Computed values

Within r2SCAN meta-GGA, Sc3Au2In in P-3m1, trigonal is found to have a 450 nm reflectance of 44 %, a 550 nm reflectance of 46 %, a 633 nm reflectance of 50 % and a 650 nm reflectance of 50 %. Within r2SCAN with spin–orbit coupling, KSrBr3 in R-3, rhombohedral is found to have a VB spin splitting of 0.00 meV, a valence-band spin-splitting coefficient α of 0.00 eV Å, a conduction-band spin splitting Δ_c of 0.00 meV and a conduction band spin splitting parameter α_c of 0.00 eV Å. Within r2SCAN+rVV10, Li2BeI4 in I-42m, tetragonal is found to have an average volume per atom of 33.6 Å³/atom. Within r2SCAN meta-GGA, Sc3InP in Pm-3m, cubic is found to have a lightness in the CIE L*a*b* color space of 81, a colour parameter a* of -5, a b* coordinate in CIELAB colour space of 15 and a C*_ab of 16.